In₃Te₂ (11-20) in R-3m, film thickness 8.6 Å
functional: HISS
calculated E_gap: 0.00 eV

Pd5Au in P4/mmm
functional: r²SCAN+SOC
DOS near E_F (about ±0.4 eV): 1.389 states/eV per atom